First-principles data

Y2ZnS4 (Pnma), at 300 K by r2SCAN => cutoff frequency for 50% of the phonon heat transport 40 1/cm, cutoff frequency for 90% of the phonon heat transport 104 1/cm
Ba2Zn2Ga2Cr7Sn2O22 (P-3m1), at 300 K by r2SCAN+U => cutoff frequency for 50% of the phonon heat transport 64 1/cm, cutoff frequency for 90% of the phonon heat transport 273 1/cm
La2NHTe (I-4m2), at 300 K by r2SCAN => cutoff frequency for 50% of the phonon heat transport 61 1/cm, cutoff frequency for 90% of the phonon heat transport 119 1/cm
FeScIrO6 (P-31c), at 600 K by r2SCAN+U => cutoff frequency for 50% of the phonon heat transport 64 1/cm, cutoff frequency for 90% of the phonon heat transport 257 1/cm
CaMnSnO4 (Imma), at 300 K by r2SCAN+U => cutoff frequency for 50% of the phonon heat transport 59 1/cm, cutoff frequency for 90% of the phonon heat transport 194 1/cm
CoAuO2 (R-3m), at 600 K by r2SCAN+U => cutoff frequency for 50% of the phonon heat transport 158 1/cm, cutoff frequency for 90% of the phonon heat transport 317 1/cm
RuTeSe (P213), at 600 K by r2SCAN => cutoff frequency for 50% of the phonon heat transport 75 1/cm, cutoff frequency for 90% of the phonon heat transport 165 1/cm
CaMgF4 (C2/c), at 300 K by r2SCAN => cutoff frequency for 50% of the phonon heat transport 85 1/cm, cutoff frequency for 90% of the phonon heat transport 279 1/cm
B2 VRu (Pm-3m), at 600 K by r2SCAN => cutoff frequency for 50% of the phonon heat transport 119 1/cm, cutoff frequency for 90% of the phonon heat transport 225 1/cm
SrO2 (C2/c), at 300 K by r2SCAN => cutoff frequency for 50% of the phonon heat transport 73 1/cm, cutoff frequency for 90% of the phonon heat transport 167 1/cm
MoNi4 (I4/m), at 600 K by r2SCAN => cutoff frequency for 50% of the phonon heat transport 142 1/cm, cutoff frequency for 90% of the phonon heat transport 211 1/cm
Ba5V3O12Cl (P63/m), at 300 K by r2SCAN => cutoff frequency for 50% of the phonon heat transport 35 1/cm, cutoff frequency for 90% of the phonon heat transport 100 1/cm